Calculated properties

Q: What does PBE give for La6CoNi6Al16 intermetallic in Fm-3m?
A: The largest on-site spin moment is 0.000 μB.

Q: What does PET-OMat-S (machine-learned potential) give for the sodium aluminum silicide NaAlSi in P4/nmm (+2.25% equibiaxial strain in (001))?
A: The lowest zone-center optical phonon frequency (negative if imaginary) is 110.7 cm-1.

Task: estimate the PBE result for the scandium aluminum gallium phosphide Sc2AlGaP4 in P4/mmm.
Answer: mean density of states in a window of roughly ±0.2 eV centred on EF 0.270 states/eV per atom

Q: What does MACE-MPA-0 (machine-learned potential) give for β-bismuth(III) oxide?
A: The relative energy vs. the P21/c polymorph is 28.17 meV atom⁻¹.